DFT results

formula & space group & case & lab value & functional & remark & result \\
\hline
ScAlN2 & R-3m & +6.75% shear strain between [1-100] and [11-20] & - & HSE06 & - & theoretical min. direct gap 3.661 eV \\
Al₃BP₃As & Pmm2 & - & - & AM05 & - & theoretical min. direct gap 0.581 eV \\
W₂Mn₃CoGa₂ & I4mm & - & - & MACE-MPA-0 (machine-learned potential) & - & K0 155 GPa \\
ScCuPb & F4̄3m & - & - & PET-MAD-S 1.6 (machine-learned potential) & without LO-TO splitting & highest Γ-point phonon frequency 208 cm-1 \\
HfIrGe₂ & P4/nmm & - & - & PET-OMat-S (machine-learned potential) & - & arithmetic mean of the Voigt and Reuss shear moduli 65.53 GPa; aggregate Young's modulus Y (VRH) 168.4 GPa; stiffness matrix element C11 204.7 GPa; stiffness matrix element C12 107.9 GPa; stiffness matrix element C13 81.27 GPa; stiffness matrix element C33 222.2 GPa \\
ScGa₂AlN₄ & P3m1 & -1.5% biaxial strain parallel to (0001) & - & HSE06 & - & theoretical electronic band gap 3.8 eV \\
Pb₅S₄Te & C2/m & - & - & HSE06 & - & ΔEf -0.5 eV atom⁻¹ \\
CsLiI2 & Immm & - & - & r2SCAN & doubtful & hole effective mass (harmonic mean over directions) 1.015 m0 \\
Nb2PtAu & I4/mmm & - & - & PBEsol & - & stiffness matrix element C13 188.5 GPa; stiffness matrix element C33 348.0 GPa; stiffness matrix element C44 144.7 GPa; ħω_p (directional average) 6.215 eV; in-plane Drude plasma frequency 6.451 eV; unscreened plasma frequency along c 5.712 eV \\
PtAu₃ & C2/m & -2.4% biaxial strain parallel to (001) & - & EAM (force field) & - & lowest q = 0 optical phonon frequency ν_opt (minus sign if imaginary) 55.29 cm-1 \\
HfNbRuCu & Pmmm & - & - & BEEF-vdW & - & mean atomic volume 16 Å^3/atom \\
Ti4ZnPd & Cmmm & - & - & PET-OMat-S (machine-learned potential) & - & K0 115 GPa \\
Rb₂LaAgI₆ & P3̄m1 & - & - & vdW-DF3-opt1 & - & hole effective mass (harmonic mean over directions) 0.947 m0 \\
CoCuPt₈ & Cmmm & - & - & MACE-MPA-0 (machine-learned potential) & - & K0 241 GPa \\
Ta5Nb & Cmmm & - & - & r2SCAN & - & a 4.675 Å; lattice parameter b 14.02 Å; c lattice constant 3.301 Å; ρ 15.31 g/cm³; mean distance to the closest neighbouring atom 2.848 Å \\
Ga5Sb3Se3 & Pmm2 & - & - & PET-OMAD-S (machine-learned potential) & without LO-TO splitting & highest Γ-point phonon frequency 269 cm-1 \\
KLi2Sb & R-3m & - & - & MACE-MPA-0+D3(BJ) (machine-learned potential) & without LO-TO splitting & highest Γ-point phonon frequency 405 cm-1 \\
silicon carbide & C2/m & - & SiC (6H, P63mc): band gap = 2.86 eV (298 K, indirect) & GFN1-xTB (tight binding) & - & theoretical electronic band gap 0.8 eV \\
Li2AuIn & F-43m & - & - & PBEsol & - & electron-phonon coupling parameter 0.444; 300 K electron mean free path 11.21 nm \\
Hf₃GeO₈ & Pmmm & - & - & PBEsol & - & lowest q = 0 optical phonon frequency ν_opt (minus sign if imaginary) 55.12 cm-1 \\
CsAgAlF₆ & C2 & same cell size and shape as RbAgAlF₆ & - & SevenNet-l3i5 (machine-learned potential) & doubtful; without LO-TO splitting & highest Γ-point phonon frequency 531 cm-1 \\
AuNiIn & F4̄3m & same cell size and shape as AuAgIn & - & BEEF-vdW & - & total magnetic moment per atom 0.0 μ_B/atom \\
Ti₃Se₄Te₂ & P3m1 & - & - & r2SCAN+D3(BJ) & - & ΔEf -1.1 eV atom⁻¹ \\
Sc₂Al₃Ge & R3̄m & - & - & HSE06 & - & mean atomic volume 18 Å^3/atom \\